Sc2Te3 (C2/m) by r2SCAN+rVV10 → F_vib including zero-point energy at 50 K 24 meV per atom, F_vib including zero-point energy at 100 K 18 meV per atom, F_vib including zero-point energy at 200 K -6 meV per atom, F_vib including zero-point energy at 298 K -41 meV per atom, F_vib including zero-point energy at 600 K -194 meV per atom, F_vib including zero-point energy at 1000 K -457 meV per atom
rhombohedral Ca₄MgTe₅ (#166) by r2SCAN+rVV10 → F_vib including zero-point energy at 50 K 23 meV per atom, F_vib including zero-point energy at 100 K 17 meV per atom, F_vib including zero-point energy at 200 K -7 meV per atom, F_vib including zero-point energy at 298 K -44 meV per atom, F_vib including zero-point energy at 600 K -198 meV per atom, F_vib including zero-point energy at 1000 K -463 meV per atom
olivine-type CaYGaO₄ by DFT-r2SCAN → F_vib including zero-point energy at 50 K 63 meV per atom, F_vib including zero-point energy at 100 K 61 meV per atom, F_vib including zero-point energy at 200 K 53 meV per atom, F_vib including zero-point energy at 298 K 36 meV per atom, F_vib including zero-point energy at 600 K -51 meV per atom, F_vib including zero-point energy at 1000 K -223 meV per atom
orthorhombic Mn₂(HPO₃)F₂ (#62) by r2SCAN+U → F_vib including zero-point energy at 50 K 91 meV per atom, F_vib including zero-point energy at 100 K 89 meV per atom, F_vib including zero-point energy at 200 K 80 meV per atom, F_vib including zero-point energy at 298 K 63 meV per atom, F_vib including zero-point energy at 600 K -20 meV per atom, F_vib including zero-point energy at 1000 K -183 meV per atom